{"formula": "amorphous indium gallium zinc oxide with an atomic ratio of In:Ga:Zn = 2:3:1", "case": "O atom (bonded to 3 In and 1 Zn; 2.97 Å from the defect) at an O vacancy (charge 0; the missing O was bonded to 1 In and 2 Ga; nearest metals Ga at 1.7 Å, Ga at 1.8 Å, In at 2.6 Å, In at 3.2 Å and Zn at 3.5 Å)", "xc": "r2SCAN meta-GGA", "remark": "not checked against measurements; a learned potential made the glass; with the core hole its sign may differ", "initial-state ΔBE(O 1s) vs. the O mean in the defect-free film [eV]": 0.03, "initial-state O 1s core-level binding energy shift relative to the same atom in the defect-free structure [eV]": 0.17}
{"formula": "InAlP2(P-4m2):Se_P 3.12%, 6.8×10²⁰ cm⁻³", "case": "ordered alloy, periodic array of neutral dopants, at the undoped r2SCAN lattice, no spin-orbit coupling", "xc": "LAK on r²SCAN geometries", "remark": "the same calculation in HSE06 missed its lab check", "calculated carrier-induced bandgap shift at matched electron density (undoped host, uniform neutralising background) [eV]": 0.001}
{"formula": "hexagonal La2O3", "sg": "P-3m1", "case": "Cr on La's site, net spin 5 μB at charge -2 and 4 μB at charge -3", "xc": "r2SCAN meta-GGA", "remark": "one charge is never the lowest (negative U); the spin is unsure; it has rearranged away from the named sites; the host also self-traps holes; such energies were too low in their lab check", "vertical luminescence energy for valence-band hole capture, initial defect charge -3 [eV]": 3.09}
{"formula": "titanium disilicide", "sg": "Cmcm", "case": "Li interstitial (Li(i))", "xc": "r2SCAN meta-GGA", "net Bader charge of lithium [e]": 0.76, "local magnetic moment on Li [Bohr magnetons]": 0, "V_rel [Å³]": 12.2, "minimum Li-Si distance [angstrom]": 2.08}